{"formula": "gas-phase reaction V(iBu)4 → V(iBu)3 + iBu", "xc": "a collision-limit estimate on PBE0-D3(BJ)", "remark": "not checked against measurements", "log10 of the upper limit to the high-pressure-limit rate constant (s⁻¹) at 200 °C": 0.6, "log10 of the upper limit to the high-pressure-limit rate constant (s⁻¹) at 300 °C": 4.0, "log10 of the upper limit to the high-pressure-limit rate constant (s⁻¹) at 400 °C": 6.5}
{"formula": "gas-phase reaction [MoCl4]2 → 2 MoCl4", "xc": "a collision-limit estimate on ωB97M-V//PBE0-D3(BJ)", "remark": "not checked against measurements; a ground state's spin is unsure; at the collision or kT/h limit", "log10 of the upper limit to the high-pressure-limit rate constant (s⁻¹) at 300 °C": 13.1}
{"formula": "gas-phase reaction AlMe2(iPr-amd) → AlMe2 + iPr-amd", "case": "iPr-amd: N,N'-diisopropylacetamidinato", "xc": "a collision-limit estimate on CCSD(T)//PBE0-D3(BJ)", "remark": "not checked against measurements", "log10 of the upper limit to the high-pressure-limit rate constant (s⁻¹) at 200 °C": -36.1, "log10 of the upper limit to the high-pressure-limit rate constant (s⁻¹) at 300 °C": -26.2, "log10 of the upper limit to the high-pressure-limit rate constant (s⁻¹) at 400 °C": -19.3}
{"formula": "gas-phase reaction AlMe2(dmp) → AlMe2 + dmp", "case": "dmp: 3-dimethylaminopropyl", "xc": "a collision-limit estimate on r2SCAN-D4//PBE0-D3(BJ)", "remark": "not checked against measurements", "log10 of the upper limit to the high-pressure-limit rate constant (s⁻¹) at 200 °C": -22.9, "log10 of the upper limit to the high-pressure-limit rate constant (s⁻¹) at 300 °C": -15.2, "log10 of the upper limit to the high-pressure-limit rate constant (s⁻¹) at 400 °C": -9.9}
{"formula": "gas-phase reaction NbO(NH2)3 → NbO(NH2)2 + NH2", "xc": "a collision-limit estimate on ωB97M(2)//PBE0-D3(BJ)", "remark": "not checked against measurements", "log10 of the upper limit to the high-pressure-limit rate constant (s⁻¹) at 200 °C": -25.4, "log10 of the upper limit to the high-pressure-limit rate constant (s⁻¹) at 300 °C": -17.9, "log10 of the upper limit to the high-pressure-limit rate constant (s⁻¹) at 400 °C": -12.6}
{"formula": "gas-phase reaction MoCl3(OH)2 → MoCl2(OH)2 + Cl", "xc": "a collision-limit estimate on ωB97M(2)//PBE0-D3(BJ)", "remark": "not checked against measurements", "log10 of the upper limit to the high-pressure-limit rate constant (s⁻¹) at 200 °C": -10.2, "log10 of the upper limit to the high-pressure-limit rate constant (s⁻¹) at 300 °C": -5.5, "log10 of the upper limit to the high-pressure-limit rate constant (s⁻¹) at 400 °C": -2.1}
{"formula": "gas-phase reaction [GaH2(SMe)]2 → 2 GaH2(SMe)", "xc": "a collision-limit estimate on PBE0-D3(BJ)", "remark": "not checked against measurements", "log10 of the upper limit to the high-pressure-limit rate constant (s⁻¹) at 200 °C": 2.5, "log10 of the upper limit to the high-pressure-limit rate constant (s⁻¹) at 300 °C": 5.4, "log10 of the upper limit to the high-pressure-limit rate constant (s⁻¹) at 400 °C": 7.4}
{"formula": "the gas-phase reaction Ni(CO)3(thf) → Ni(CO)3 + THF", "case": "thf: tetrahydrofuran", "xc": "a collision-limit estimate on CCSD(T)//PBE0-D3(BJ)", "remark": "not checked against measurements; at the collision or kT/h limit", "log10 of the upper limit to the high-pressure-limit rate constant (s⁻¹) at 400 °C": 13.1}
{"formula": "gas-phase reaction BiCl2(hmds) → BiCl2 + hmds", "case": "hmds: bis(trimethylsilyl)amido", "xc": "a collision-limit estimate on ωB97M(2)//PBE0-D3(BJ)", "remark": "not checked against measurements", "log10 of the upper limit to the high-pressure-limit rate constant (s⁻¹) at 200 °C": -9.3, "log10 of the upper limit to the high-pressure-limit rate constant (s⁻¹) at 300 °C": -4.1, "log10 of the upper limit to the high-pressure-limit rate constant (s⁻¹) at 400 °C": -0.4}
{"formula": "the gas-phase reaction SiH3(NH2) → SiH3 + NH2", "xc": "a collision-limit estimate on CCSD(T)//PBE0-D3(BJ)", "remark": "not checked against measurements", "log10 of the upper limit to the high-pressure-limit rate constant (s⁻¹) at 200 °C": -29.1, "log10 of the upper limit to the high-pressure-limit rate constant (s⁻¹) at 300 °C": -20.9, "log10 of the upper limit to the high-pressure-limit rate constant (s⁻¹) at 400 °C": -15.2}
{"formula": "the gas-phase reaction [Au(iPr-fmd)]2 → 2 Au(iPr-fmd)", "case": "iPr-fmd: N,N'-diisopropylformamidinato", "xc": "a collision-limit estimate on ωB97M-V//PBE0-D3(BJ)", "remark": "not checked against measurements", "log10 of the upper limit to the high-pressure-limit rate constant (s⁻¹) at 200 °C": -34.0, "log10 of the upper limit to the high-pressure-limit rate constant (s⁻¹) at 300 °C": -24.2, "log10 of the upper limit to the high-pressure-limit rate constant (s⁻¹) at 400 °C": -17.2}
{"formula": "gas-phase reaction SbCl2(OMe) → SbCl2 + OMe", "xc": "a collision-limit estimate on r2SCAN-D4//PBE0-D3(BJ)", "remark": "not checked against measurements", "log10 of the upper limit to the high-pressure-limit rate constant (s⁻¹) at 200 °C": -12.8, "log10 of the upper limit to the high-pressure-limit rate constant (s⁻¹) at 300 °C": -7.3, "log10 of the upper limit to the high-pressure-limit rate constant (s⁻¹) at 400 °C": -3.5}
{"formula": "the gas-phase reaction Ca(dmamp)2 → Ca(dmamp) + dmamp", "case": "dmamp: 1-dimethylamino-2-methyl-2-propoxo", "xc": "a collision-limit estimate on CCSD(T)//PBE0-D3(BJ)", "remark": "not checked against measurements; the program warned about an electronic state", "log10 of the upper limit to the high-pressure-limit rate constant (s⁻¹) at 200 °C": -32.0, "log10 of the upper limit to the high-pressure-limit rate constant (s⁻¹) at 300 °C": -22.8, "log10 of the upper limit to the high-pressure-limit rate constant (s⁻¹) at 400 °C": -16.3}
{"formula": "gas-phase reaction Ba(NEt2)2 → Ba(NEt2) + NEt2", "xc": "a collision-limit estimate on ωB97M(2)//PBE0-D3(BJ)", "remark": "not checked against measurements", "log10 of the upper limit to the high-pressure-limit rate constant (s⁻¹) at 200 °C": -9.2, "log10 of the upper limit to the high-pressure-limit rate constant (s⁻¹) at 300 °C": -4.1, "log10 of the upper limit to the high-pressure-limit rate constant (s⁻¹) at 400 °C": -0.6}
{"formula": "gas-phase reaction BH2(NEtMe) → BH2 + NEtMe", "xc": "a collision-limit estimate on PBE0-D3(BJ)", "remark": "not checked against measurements", "log10 of the upper limit to the high-pressure-limit rate constant (s⁻¹) at 200 °C": -40.1, "log10 of the upper limit to the high-pressure-limit rate constant (s⁻¹) at 300 °C": -29.7, "log10 of the upper limit to the high-pressure-limit rate constant (s⁻¹) at 400 °C": -22.5}
{"formula": "gas-phase reaction V(tBu)4 → V(tBu)3 + tBu", "xc": "a collision-limit estimate on r2SCAN-D4//PBE0-D3(BJ)", "remark": "not checked against measurements", "log10 of the upper limit to the high-pressure-limit rate constant (s⁻¹) at 200 °C": 7.7, "log10 of the upper limit to the high-pressure-limit rate constant (s⁻¹) at 300 °C": 10.0, "log10 of the upper limit to the high-pressure-limit rate constant (s⁻¹) at 400 °C": 11.6}
{"formula": "the gas-phase reaction Y(NEtMe)3 → Y(NEtMe)2 + NEtMe", "xc": "a collision-limit estimate on CCSD(T)//PBE0-D3(BJ)", "remark": "not checked against measurements", "log10 of the upper limit to the high-pressure-limit rate constant (s⁻¹) at 200 °C": -18.0, "log10 of the upper limit to the high-pressure-limit rate constant (s⁻¹) at 300 °C": -11.2, "log10 of the upper limit to the high-pressure-limit rate constant (s⁻¹) at 400 °C": -6.5}
{"formula": "gas-phase reaction ZrI → Zr + I", "xc": "a collision-limit estimate on PBE0-D3(BJ)", "remark": "not checked against measurements; spin-orbit coupling is treated only roughly; a ground state's spin is unsure", "log10 of the upper limit to the high-pressure-limit rate constant (s⁻¹) at 200 °C": -24.1, "log10 of the upper limit to the high-pressure-limit rate constant (s⁻¹) at 300 °C": -17.4, "log10 of the upper limit to the high-pressure-limit rate constant (s⁻¹) at 400 °C": -12.7}
{"formula": "gas-phase reaction SO2Cl2 → SO2Cl + Cl", "xc": "a collision-limit estimate on PBE0-D3(BJ)", "remark": "not checked against measurements", "log10 of the upper limit to the high-pressure-limit rate constant (s⁻¹) at 200 °C": -9.9, "log10 of the upper limit to the high-pressure-limit rate constant (s⁻¹) at 300 °C": -5.1, "log10 of the upper limit to the high-pressure-limit rate constant (s⁻¹) at 400 °C": -1.8}
{"formula": "gas-phase reaction COF2 → COF + F", "xc": "a collision-limit estimate on ωB97M(2)//PBE0-D3(BJ)", "remark": "not checked against measurements", "log10 of the upper limit to the high-pressure-limit rate constant (s⁻¹) at 200 °C": -37.9, "log10 of the upper limit to the high-pressure-limit rate constant (s⁻¹) at 300 °C": -28.2, "log10 of the upper limit to the high-pressure-limit rate constant (s⁻¹) at 400 °C": -21.3}
{"formula": "gas-phase reaction Zr(OMe)3(OtBu) → Zr(OMe)3 + OtBu", "xc": "a collision-limit estimate on r2SCAN-D4//PBE0-D3(BJ)", "remark": "not checked against measurements", "log10 of the upper limit to the high-pressure-limit rate constant (s⁻¹) at 200 °C": -30.3, "log10 of the upper limit to the high-pressure-limit rate constant (s⁻¹) at 300 °C": -21.4, "log10 of the upper limit to the high-pressure-limit rate constant (s⁻¹) at 400 °C": -15.2}
{"formula": "gas-phase reaction Mg(CF3)Cl → MgCl + CF3", "xc": "a collision-limit estimate on r2SCAN-D4//PBE0-D3(BJ)", "remark": "not checked against measurements", "log10 of the upper limit to the high-pressure-limit rate constant (s⁻¹) at 200 °C": -8.7, "log10 of the upper limit to the high-pressure-limit rate constant (s⁻¹) at 300 °C": -4.1, "log10 of the upper limit to the high-pressure-limit rate constant (s⁻¹) at 400 °C": -0.9}
{"formula": "gas-phase reaction AlMe2(hmds) → AlMe2 + hmds", "case": "hmds: bis(trimethylsilyl)amido", "xc": "a collision-limit estimate on PBE0-D3(BJ)", "remark": "not checked against measurements", "log10 of the upper limit to the high-pressure-limit rate constant (s⁻¹) at 200 °C": -29.5, "log10 of the upper limit to the high-pressure-limit rate constant (s⁻¹) at 300 °C": -20.8, "log10 of the upper limit to the high-pressure-limit rate constant (s⁻¹) at 400 °C": -14.7}
{"formula": "gas-phase reaction IrCp(CO)(py) → IrCp(py) + CO", "case": "py: pyridine", "xc": "a collision-limit estimate on r2SCAN-D4//PBE0-D3(BJ)", "remark": "not checked against measurements", "log10 of the upper limit to the high-pressure-limit rate constant (s⁻¹) at 200 °C": -1.3, "log10 of the upper limit to the high-pressure-limit rate constant (s⁻¹) at 300 °C": 1.9, "log10 of the upper limit to the high-pressure-limit rate constant (s⁻¹) at 400 °C": 4.2}